Simulation summary

La2FeSbO7 in Imma by r2SCAN+U shifted to the HSE06 gap => static refractive index n(0) 2.06, ε$_{inf}$ 4.23, RI at 589 nm 2.11, zero-frequency electronic birefringence Δn(0) 0.059, birefringence at a wavelength of 589 nm 0.075, Abbe coefficient 24
ScZr2AuN in P4/mmm by r²SCAN => 450 nm reflectance 58 %, 550 nm reflectance 49 %, 633 nm reflectance 51 %, 650 nm reflectance 50 %
tetragonal TiPd$_5$In$_2$ in I4/mmm by r²SCAN => ⟨V$_{Bader}$⟩(Ti) 10.0 Å3, ⟨V$_{Bader}$⟩(Pd) 17.3 Å3, ⟨V$_{Bader}$⟩(In) 15.9 Å3
monoclinic Na$_2$CeNpTe$_4$ in P2/m by r2SCAN+rVV10 shifted to the HSE06 gap => n(589 nm, E ⊥ ab) 2.75, refractive index n along [010] at λ = 589 nm 3.17, RI at 589 nm (along a) 3.63
monoclinic La$_3$Ru$_2$Ga$_4$ in C2/m by r²SCAN (remark: metallic, and in good metals electrons carry most of the heat) => B/G 2.75, P-wave velocity V$_P$ 3.97 km/s, transverse speed of sound 1.96 km/s, average sound speed v$_{avg}$ 2.20 km/s, Θ$_D$ 233 K, minimum phonon thermal conductivity 0.56 W/(m·K)
TaRuAs in Pnma by r²SCAN => ħω_p 1.97 eV, √⟨v_F²⟩ 3.26 ×10⁵ m/s, ρ$_{0λ}$ product 42.7 ×10⁻¹⁶ Ω m², lowest plasma frequency ω$_p$ 1.55 eV, largest intraband plasma frequency 2.23 eV, ρλ product along the best axis 36.3 ×10⁻¹⁶ Ω m²
hexagonal CaAgAl in P-62m by r²SCAN => average partial charge on calcium by Bader partitioning 1.35 e, average partial charge on silver by Bader partitioning -1.57 e, average partial charge on aluminum by Bader partitioning 0.22 e
tetragonal RhAu$_8$ in I4/mmm by r²SCAN => Rh 4d partial density of states at the Fermi level per eV per Rh atom 1.62, Au 5d partial density of states at the Fermi level per eV per Au atom 0.16